{"formula": "cubic Mo (molybdenum)", "sg": "No. 229", "case": "cleavage through a sheet of Ge on Mo sites in the (100) plane, Ge coverage 2.52 atoms nm⁻² or 1 per 4 primitive 1×1 cells, no net cell charge, cleavage through a 1.58 Å interlayer gap", "xc": "RPBE on rescaled r2SCAN geometries", "remark": "not checked against measurements; may be of another magnetic state", "change in rigid work of separation per Ge atom relative to the pure crystal [eV]": -2.11, "rigid-block cohesive strength estimated at the separation of maximum traction in r2SCAN [GPa]": 34.0, "relative shift of the maximum traction from the pure-crystal value, estimated at the opening of maximum traction in r2SCAN [%]": -8.6}